DFT (LDA) predicts that Co3Ga2Ge (Cmmm) (shear strain of +1.2% between the [100] and [001] directions) has a net moment of 0.25 μB/atom.
optB86b-vdW predicts that HfZrMoN3 (P-6m2) (remark: doubtful: it includes the strain energy of another functional's geometry) has an energy of formation of -1.34 eV/atom.
DFT-r2SCAN gives K2AgSbO4 (I-4) (+2% biaxial strain in the (001) plane, other dimensions held) a calculated smallest direct gap of 1.321 eV.
DFT-r2SCAN predicts that Rb2FCl (R-3m) has a lowest optical phonon at the zone centre (negative if imaginary) of 69.34 cm⁻¹.
GW (G₀W₀@r2SCAN) gives Zn2InGa3O8 (R-3m) a calculated band gap of 4.06 eV.
PBEsol+D3 gives HgPbF6 (R-3) a calculated band gap of 1.28 eV.
DFT-r2SCAN gives NaYRuH6 (F-43m) (-1.6% biaxial strain parallel to (111)) a static permittivity of 11.4.
r2SCAN+D3(BJ) predicts that BaS3 (Aea2) has a mean electronic relative permittivity of 4.529 and a long-wavelength refractive index (mean over directions) of 2.128.